Simulation summary

Crystal & Space group & System & Functional & Remark & Result \\
\hline
K adatom on free-standing phosphorene & - & - & dielectric-dependent range-separated hybrid r²SCAN & depends on the cell's size; such values missed their lab check & (1+/0) thermodynamic transition level above the valence band edge 1.30 eV; (1+/0) thermodynamic transition level below the conduction band edge 0.85 eV; ε(+1/0) vs. vacuum -4.46 eV; (0/1-) thermodynamic transition level above the valence band edge 2.01 eV; (0/1-) thermodynamic transition level below the conduction band edge 0.14 eV; ε(0/-1) vs. vacuum -3.74 eV \\
amorphous HfO2 with 6.7 OH per nm² & - & butanethiol adsorbed, 1.19 nm² cell & r²SCAN+rVV10 & not checked against measurements; one patch of a glass that a learned potential made & molecular adsorption energy (negative if bound) -1.11 eV \\
the gas-phase dissociative electron attachment e⁻ + Bi(NMe2)2 → Bi(NMe2) + NMe2⁻ & - & - & CCSD(T)//ωB97X-D3(BJ) & not checked against measurements; a ground state's spin is unsure & thermochemical reaction threshold ΔE(0 K) 0.94 eV \\
non-crystalline SiBCN with 8 atom % H (represented by Si$_{28}$B$_{24}$N$_{54}$C$_{8}$H$_{10}$) & - & one triplet O2 molecule, one cell's bottleneck, ring composition 5 Si, 4 B, 1 C, 8 N, center 1.67 Å from the nearest unperturbed host atom, shortest guest–host distance 1.85 Å (O–H) & r²SCAN+rVV10 & not checked against measurements; the glass is a bond-switching model; the search can miss sites where the gas takes an electron or reacts; for the intact gas, which may also react with the glass; another electronic state may be lower & E$_{a}$ for permeation (highest transition state on the easiest route through the glass vs. the free gas) 0.31 eV; activation energy for diffusion, from the most stable site to the top of the easiest path through the glass 0.69 eV; zero-point contribution to the permeation barrier 0.03 eV \\
alpha-quartz silica & - & C–C complex (C$_\text{O}$–C$_\text{O}$), charge +1, spin 1/2, about C1 symmetry, nucleus: C with 1 C at 1.30 Å and 2 Si at 1.87 Å, part of the defect and with the most spin & r²SCAN on HSE06 geometries & this charge is never the stable one & Voronoi spin population of the atom 0.336 electrons \\
tantalum disilicide (TaSi$_{2}$) & P6$_{2}$22 & randomly distributed Si vacancies, Si-site fraction 9%, overall site fraction 5.8/100 & r²SCAN on PBEsol geometries & - & rough proportion of the projected density of states (PDOS) at the Fermi energy due to tantalum 84 %; rough proportion of the projected density of states (PDOS) at the Fermi energy due to silicon 16 % \\
alpha-alumina & - & native O interstitial (O$_\text{i}$), total spin moment of 1 μB in the -1 charge state and 0 μB in the -2 charge state & DD-r²SCAN + one-dimensional multiphonon theory with HSE06 coupling & one charge is never the lowest (negative U); from an extrapolated curve; other routes probably dominate; depends on where the coupling is taken; such values missed their lab check badly, and real capture can be far faster & direct non-radiative multiphonon capture cross-section for holes at room temperature, defect initially in charge state -2 4.5e-17 cm² \\
zinc-blende gallium phosphide & F-43m & vacancy–H complex (V$_\text{Ga}$–H$_\text{i}$), charge 0, C3v symmetry, atom: the defect's H, with 1 P as neighbours & r2SCAN & - & H − D isotopic difference in harmonic zero-point vibrational energy (ZPVE) 64 meV \\
bare Pnma-NiSi(010) (shortest cell edge along b) & - & surface Ni atom (bonded to 4 Si, and to N of the adsorbate; 0.1 Å above the adsorbate-free surface's top heavy atom) beside intact adsorbed benzotriazole, surface coverage 0.89 nm⁻² & PBEsol ΔSCF on r²SCAN+rVV10 geometries & its lab check passed, but had no case like this; the thin slab distorts; the surface is metastable, as it has a lower form & Ni 2p3/2 core-level shift with respect to the substrate line -0.78 eV \\
the gas-phase dissociative electron attachment e⁻ + Nb(NtBu)(OH)2 → Nb(NtBu)(OH) + OH⁻ & - & - & ωB97M-V//ωB97X-D3(BJ) & not checked against measurements; a ground state's spin is unsure & thermochemical reaction threshold ΔE(0 K) 3.67 eV \\
Ag solutes at the symmetric Σ11 (113)[1-10] tilt boundary in fcc Ir & - & substituted for Ir, areal solute concentration 2.72 atoms/nm² & r²SCAN + Landauer transport & this method missed its lab check on pure metals' clean boundaries; may not be converged & RA_doped − RA_clean 0.203 fΩ m²; AR 0.487 fΩ m²; average electron reflection coefficient 49.8 %; area-normalised Landauer conductance, G/A 1.022 ×10¹⁵ S/m² \\
V_O defect in amorphous In-Zn oxide, In/Zn = 5/1 & - & 174-atom supercell, sample 5 & r2SCAN & a learned potential made the glass; not checked against measurements; corrected for the glass's own relaxation & long-range diffusion barrier relative to the most stable site, q = +2 0.98 eV \\
Ge-Ge bond cleavage in GeH(GeH$_{3}$)$_{2}$-GeH$_{3}$ (a cluster model of germanium) by OH⁻ in aqueous solution & - & extra explicit H2O: 3, etchant: 1 mol/L, pathway: direct, no adduct & ωB97M-V/SMD//B3LYP-D4 & this method missed its lab check; no saddle was found, so a constrained structure stands in for it & electronic energy of the first transition state relative to the separated reactants (Ge-O forms and Ge-Ge breaks) 42.5 kJ/mol \\
adsorbate-free Rh(111) & - & Cl atom (bonded to B, and to Rh of the surface; one of 3 alike) of intact adsorbed BCl3, surface coverage 1.01 nm⁻² & r²SCAN ΔSCF on r²SCAN+rVV10 geometries & not checked against measurements; at best metastable, as a reacted form is lower & Cl 2p3/2 BE shift (after adding the work function of the surface without adsorbates, reference: Cl attached to B in BCl$_{3}$ vapor) -2.71 eV; Cl 2p3/2 CLS in the initial-state approximation, relative to Cl bonded to B in gas-phase BCl$_{3}$, after addition of the adsorbate-free slab's work function 0.43 eV; final-state relaxation contribution to the Cl 2p3/2 chemical shift from chlorine bonded to boron in the free BCl$_{3}$ molecule, vacuum-referenced by adding the adsorbate-free surface's work function -3.14 eV \\
gaseous NbO(NH2) & - & name: amidooxoniobium & r²SCAN-D4//ωB97X-D3(BJ) & the singlet is spin-contaminated, so the true gap is probably about twice this & triplet-to-singlet electronic energy change 0.18 eV \\
clean Mo(110) surface after uptake of 3.6 N atoms/nm² & - & reaction N(g) → N(surface), simulation cell with a 0.84 nm² cross-section parallel to the surface & r²SCAN+rVV10 & this method missed its lab check & average reaction energy from zero to this coverage -6.85 eV \\